When Cd5STe2Se2 (P1) is calculated with WC (remark: doubtful: it includes the strain energy of another functional's geometry), the energy of mixing from Cd5STe4 and Cd5SSe4 in the I-4 structure is 5.243 meV/atom.